At the r2SCAN level, Cl on O's site in amorphous In-Ga-Zn oxide (In:Ga:Zn = 1:1:2) (charge +1, as a chloride ion, with Cl bonded to Ga at 2.28 Å, Zn at 2.48 Å, Zn at 2.50 Å) (remark: a learned potential made the glass) shows a maximum harmonic wavenumber ν̃_max of the defect atoms, host held fixed of 273 1/cm and a Bader charge q_Bader of that Cl of -0.65 e. At the r2SCAN level, Cl interstitial in amorphous In-Zn-O (In:Zn = 2:1) (charge -1, as a chloride ion, with Cl bonded to Zn at 2.23 Å, In at 2.79 Å) (remark: a learned potential made the glass) shows a maximum harmonic wavenumber ν̃_max of the defect atoms, host held fixed of 269 1/cm and a Bader charge q_Bader of that Cl of -0.68 e. According to r2SCAN, Cl occupying the oxygen site in amorphous 5:1:3 In-Ga-Zn oxide (charge +1, as a chloride ion, with Cl bonded to Zn at 2.57 Å, In at 2.60 Å, In at 2.73 Å, In at 2.77 Å) (remark: a learned potential made the glass) has a maximum harmonic wavenumber ν̃_max of the defect atoms, host held fixed of 253 1/cm and a Bader charge q_Bader of that Cl of -0.69 e.